crystal, space group, system, theory, calculated band gap [eV]
Fe₃Al₂(010), Fdd2, 6.1 Å thick, PBEsol+DMFT, 0.0